DFT results

Formula; Symmetry; System; Functional; Result
Sr2Ag2SeTeF2; P4mm, #99; Y-on-Sr substitution (site 1 of 2), 1 in every 8 substituted; DFT-HSE06; calculated E_gap (HOMO-LUMO) 0.000 eV
H4FeO2Br2; C2/m; neutral O vacancy, 36-atom cell; PBEsol+SOC; "cell spin magnetic moment 15.99 μ_B; highest spin moment of any atom 3.544 μ_B; magnitude of the largest atomic orbital magnetic moment 0.121 μ_B"